LDA gives half-Heusler TaFeSb (F-43m) an energy of formation of -0.40 eV/atom.
BLYP+D3 gives In3Al5P8 (Cm) (remark: doubtful: it includes the strain energy of another functional's geometry) an energy of formation of -0.67 eV/atom.
PBEsol predicts that TiWO5 (Amm2) has an energy of formation of -2.51 eV/atom.
PBEsol predicts that GdNi₂B₂C (gadolinium nickel borocarbide) (I4/mmm) has an energy of formation of -0.54 eV/atom.
SevenNet-l3i5+D3(BJ) (machine-learned potential) gives BaPbTiSnO₆ (P4/nmm) an energy of formation of -2.33 eV/atom.
TPSS predicts that PtPdSi₂ (Pmn2₁) (remark: doubtful: it includes the strain energy of another functional's geometry) has an energy of formation of -0.59 eV/atom.
LDA predicts that ScBi₂InO₆ (R3̄) (remark: doubtful: it includes the strain energy of another functional's geometry) has an energy of formation of -2.13 eV/atom.
vdW-DF-cx gives TiNbCu4 (F-43m) (remark: doubtful: it includes the strain energy of another functional's geometry) an energy of formation of 0.09 eV/atom.
PBE predicts that Ga₂NSb (P3m1) has an energy of formation of 0.20 eV/atom.
PBE+D3(BJ) gives Hf₂SSeTe₂ (P3m1) an energy of formation of -1.00 eV/atom.
PBE+D3(BJ) gives B2SbAs (P-4m2) an energy of formation of 0.26 eV/atom.
r2SCAN predicts that LaScAl₂O₆ (R32) (remark: doubtful: it includes the strain energy of another functional's geometry) has an energy of formation of -3.55 eV/atom.